First-principles data

r²SCAN (Freysoldt) predicts that threefold vacancy beside Sn in HfO2 at Δμ(O) = −2 eV has a defect relaxation energy for the first captured electron of 1.53 eV, a first-electron optical trap depth of 3.59 eV and a binding energy E_bind of 0.379 eV.

hybrid DFT (HSE06) gives threefold vacancy beside Ge and Y in ZrO2 at Δμ(O) = −3.9 eV a defect relaxation energy for the first captured electron of 1.58 eV, a first-electron optical trap depth of 3.46 eV, a U value of the defect of -0.563 eV and a binding energy E_bind of 1.27 eV.